Formula, Symmetry, Method, Computed bandgap [eV]
Fr2Pb2S3, "I213, #199", r2SCAN+rVV10, 1.7